Simulation summary

When a free-standing rutile (P42/mnm) TiO2(110) slab with 6 cation layers (2×1 cell, bare, 2 Dy_Ti + 1 V_O per 38 Å² cell, dopants in the second cation layer) is calculated with r2SCAN+rVV10 (remark: not checked against measurements), the ⟨ECoN⟩ of Dy is 6.7, the average length of the bonds formed by dysprosium is 2.298 angstrom, the avg. Dy partial charge (Bader) is 2.12 e, the minimum distance between dysprosium atoms is 4.04 angstrom, the min. V_O–Dy spacing is 1.05 angstrom and the average change in bond vectors far from the dopants is 0.03 angstrom.